Within r2SCAN+rVV10, V_O near the GeO2/Ge(001) interface (1.9 Å into the amorphous GeO2 from interface 1, total charge 0, reaction: Ge-Ge + HF → Ge-F + H-Ge) (remark: one path at one site in one model; an end point may not be fully relaxed; the products have a lower arrangement; not checked against measurements) is found to have an energy of the final state with respect to the neutral site plus free HF of -0.03 eV.